Calculated properties

| formula | symmetry | system | method | remark | strain energy [meV/atom] | average in-plane stress (σxx + σyy)/2 (tensile > 0) [GPa] |
|---|---|---|---|---|---|---|
| vacancy-ordered double perovskite Rb2TeCl6 | - | under biaxial strain of -1.2% in the (001) plane | PBE | - | 0.695 | -0.209 |
| BiSbSe3 | Cc | -1% biaxial strain in the (100) plane | PET-OMAD-S (machine-learned potential) | doubtful: it relaxed to a cell whose proportions differ from the given one's by over 8% | 0.978 | -0.602 |